Simulation summary

compound, space group, theory, ħω at interband Im ε = 1 (best-conducting or mean polarization) [eV]
Ho8Bi3O8Te, P-3m1, "r²SCAN, for the best-conducting or the mean polarisation", 1.02